MnCoN2 in P-4m2, 2 + 2 superlattice by LDA (remark: doubtful: it includes the strain energy of another functional's geometry) → E_f -0.7 eV per atom
Hf2Cu3 in P4/nmm by GGA-PBEsol → E_f -0.2 eV per atom
Al2Si2SbP in Pm, 1 + 1 superlattice by PET-MAD-S 1.6 (machine-learned potential) → E_f -0.2 eV per atom
BaAgS2 in Cmcm by PET-MAD-S 1.6 (machine-learned potential) → E_f -1.2 eV per atom
Hf2Sc4CuAu in Pmmm, 2 + 2 superlattice by r²SCAN → E_f -0.2 eV per atom
V4AlInC2 in P-3m1, 2 + 2 superlattice by PET-MAD-S 1.6 (machine-learned potential) → E_f -0.5 eV per atom
Ni2CuAl3 in Cmmm by SevenNet-0 (machine-learned potential) → E_f -0.5 eV per atom
TaWRu4In2 in R-3m, 2:2 superlattice by r²SCAN+rVV10 (remark: doubtful: it includes the strain energy of another functional's geometry) → E_f -0.2 eV per atom
BSiGeAs in P-4, 2 + 2 superlattice by MS2 (remark: doubtful: it includes the strain energy of another functional's geometry) → E_f 0.0 eV per atom
Rb2Al2AsP in P2/m, 1 + 1 superlattice by PET-OMat-S+D3(BJ) (machine-learned potential) → E_f -0.4 eV per atom
CaScCuSe3 in P21/m by r²SCAN → E_f -1.6 eV per atom
Ge2STe in Pm by GGA-PBEsol (remark: doubtful: it includes the strain energy of another functional's geometry) → E_f -0.1 eV per atom
Ta5Mn in Cmmm by GGA-PBEsol → E_f 0.0 eV per atom
Ir2SnGe in P-6m2, 1 + 1 superlattice by revTPSS → E_f -0.2 eV per atom
TaNb2In in P2/m, 1:1 superlattice by SevenNet-l3i5 (machine-learned potential) → E_f 0.3 eV per atom
GeSnC in I41md by LDA (remark: doubtful: it includes the strain energy of another functional's geometry) → E_f 0.9 eV per atom
SiGeS2Se2 in C2/m, 2:2 superlattice by r²SCAN+D3(BJ) → E_f -0.5 eV per atom
MgCdSe2 in C2/m by GGA-PBEsol → E_f -0.9 eV per atom
Sc4CoZnAlGa in R-3m, 2:2 superlattice by GGA-PBEsol → E_f -0.5 eV per atom
TaNbS4 in P-3m1, 2:2 superlattice by LDA (remark: doubtful: it includes the strain energy of another functional's geometry) → E_f -1.2 eV per atom
BaSrCaIn2Sb4 in P21/m, 2:2 superlattice by MACE-MPA-0 (machine-learned potential) → E_f -0.7 eV per atom
SrAuZn in Pnma by HSE → E_f -0.5 eV per atom
Na2SrS2 in P-3m1 by PET-OMat-S (machine-learned potential) → E_f -1.5 eV per atom
WV2Re2Al in Pm, 2 + 2 superlattice by HSE → E_f -0.1 eV per atom